Within r2SCAN+rVV10, tetragonal SiTe₂ (space group #122) is found to have a mean atomic volume of 33.2 Å^3/atom.

the orthorhombic intermetallic NaZnBi(012) surface (space group #62) was studied in r2SCAN+rVV10, where its γ_surf equals 0.49 J/m2.

The (111) surface of K2Sr3Si8 (space group P-43m) was studied in r2SCAN meta-GGA, where its γ_surf equals 0.40 J/m2.

rhombohedral ZnBeWMoN₄ (space group #160) was studied in HSE06 hybrid DFT, where its calculated direct band gap equals 1.21 eV.

tetragonal zinc nickel oxide Zn₂NiO₄ (space group #91) was studied in r2SCAN+U, where its calculated direct band gap equals 1.11 eV.

orthorhombic intermetallic TcRu₃ (space group #25) was studied in r2SCAN meta-GGA, where its ΔHf equals -0.06 eV per atom.

Within r2SCAN+rVV10, rhombohedral ZnSnSbAs (space group #160) is found to have a mean atomic volume of 28.1 Å^3/atom.

Within r2SCAN+U, Cu5Sc6VO13 (space group Pmm2) (remark: the magnetic order is undecided) is found to have a net magnetic moment μ of 0.08 μ_B/atom.

tetragonal intermetallic MnRhAl₂ (space group #123) was studied in r2SCAN meta-GGA, where its maximum local moment m_max equals 2.89 Bohr magnetons, its μ0M equals 0.56 T, its magnitude of the spin polarisation of the Fermi-level density of states equals 14 % and its FM stabilisation energy against the most favourable competing order equals 25.1 meV per magnetic atom.

Within r2SCAN+rVV10, orthorhombic Ag₆Au₂Te₃S (space group #44) is found to have a ΔHf of -0.04 eV per atom.

orthorhombic lanthanum titanium arsenide LaTiAs₂ (space group #57) was studied in PET-OMat, harmonic, on a structure that the potential relaxed and DFT didn't, where its MLIP-predicted lowest ω_opt(Γ) (< 0 if imaginary) equals 14 cm^-1, its highest Γ-point phonon frequency without LO-TO splitting (machine-learning potential) equals 296 cm^-1, its lowest phonon frequency at cell-doubling wavevectors from a machine-learning potential (negative if imaginary) equals 7 cm^-1, its most negative phonon frequency (MLIP, 0 if no imaginary modes) equals 0 cm^-1, its MLIP maximum phonon frequency equals 296 cm^-1 and its ⟨ωph⟩ (ML potential) equals 149 cm^-1.

Within r2SCAN meta-GGA, orthorhombic intermetallic SrTiCu (space group #74) is found to have a mean atomic volume of 22.7 Å^3/atom.

FeNi3Ge4 (space group Pm) was studied in r2SCAN meta-GGA, where its bulk modulus equals 132 GPa.

tetragonal lanthanum manganese copper germanide LaMnCuGe₂ (space group #119) was studied in r2SCAN meta-GGA, where its ΔHf equals -0.61 eV per atom.

monoclinic manganese iron oxide Mn₃Fe₉O₁₆ (space group #8) was studied in r2SCAN+U, where its bulk modulus equals 173 GPa.

trigonal molybdenum manganese antimonide MoMnSb₂ (space group #156) was studied in r2SCAN+rVV10 (remark: the magnetic order is undecided), where its maximum local moment m_max equals 4.02 Bohr magnetons, its μ0M equals 0.48 T, its magnitude of the spin polarisation of the Fermi-level density of states equals 3 % and its FM stabilisation energy against the most favourable competing order equals 4 meV per magnetic atom.